Calculated properties

[r2SCAN+rVV10] Pb (001) on a Ta2C (01−12) substrate: separation work = 2.20 J/m², work of adhesion (capped at twice the metal surface energy) = 0.93 J/m², wetting angle θ = 0 °, interfacial distance = 1.92 Å
[r2SCAN with HSE06 band edges] YPt3 on a 4H-SiC (000-1) substrate (remark: this method failed its lab check): E_c − E_F at the interface = 1.18 eV, E_F − E_v at the interface = 1.96 eV